Crystal, Space group, System, Functional, Remark, Principal ²⁹Si hyperfine value (smallest in size) [MHz], Principal ²⁹Si hyperfine value (middle in size) [MHz], Principal ²⁹Si hyperfine value (largest in size) [MHz]
elemental silicon (Si), -, "bismuth–vacancy pair (BiSi–VSi), charge -1, spin 1, about C3v symmetry, nucleus: Si with 4 Si at 2.36 to 2.37 Å, 3.92 Å from the atom with the most spin, mean of 6 alike", HSE06, the isotropic part lacks core polarization, -7.85, -8.12, -13.9
beta-trisilicon tetranitride, -, "aluminum-silicon pair (AlSi–SiN), charge +1, spin 1/2, on the N site with 3 Si at a mean 1.73 Å, about C1 symmetry, nucleus: Si with 3 N at 1.71 to 1.73 Å and 1 Si at 2.21 Å, 2.21 Å from the atom with the most spin", HSE06, this charge is never the stable one; the isotropic part lacks core polarization, -18.6, -19.7, -32.9
hafnon (hafnium(IV) silicate), -, "aluminum-aluminum pair (AlSi–AlSi), charge -1, spin 1/2, about Cs symmetry, nucleus: Si with 4 O at 1.62 to 1.63 Å, 3.95 Å from the atom with the most spin", HSE06, this charge is never the stable one; the isotropic part lacks core polarization, 0.70, 1.29, 1.35
4H-SiC, P63mc, "Ga on Si's site next to interstitial H, 4H polytype, charge -1, spin 1/2, on the quasi-cubic site of Si, about Cs symmetry, nucleus: Si with 4 C at 1.87 to 1.91 Å and 1 H at 1.95 Å, 1.95 Å from the atom with the most spin, mean of 2 alike", HSE06, this charge is never the stable one; the isotropic part lacks core polarization, -28.6, -30.2, -30.6